Computed values

MoTiHf$_2$Si$_4$ [#25] was studied in GGA-PBEsol, where its density of states N(E) averaged over approximately E$_F$ ± 0.2 eV equals 0.596 states/eV per atom.